Calculated properties

formula	symmetry	case	method	result
tetragonal Hf₂Bi	I4/mmm, #139	-	WC	average DOS within approximately ±0.2 eV of the Fermi level 0.897 states/eV per atom
tetragonal Au₂PSe₄	I4̄2m, #121	-	MS1	average DOS within approximately ±0.2 eV of the Fermi level 0.695 states/eV per atom
cubic ReO₃	-	at 6 GPa	WC	average DOS within approximately ±0.2 eV of the Fermi level 0.205 states/eV per atom; average Fermi velocity 9.172 10⁵ m/s
orthorhombic Ca₂CuO₃	Immm, #71	+1% uniaxial strain along [001]	HSE06	average DOS within approximately ±0.2 eV of the Fermi level 0.089 states/eV per atom; total energy per atom referenced to zero strain 0.752 meV atom⁻¹; uniaxial stress (tension positive) 1.912 GPa